DFT results

Formula, Symmetry, System, Theory, V/N [Å3/atom]
SiC2N4, Pn-3m, +3% biaxial strain in the (001) plane, HSE06 hybrid DFT, 20.6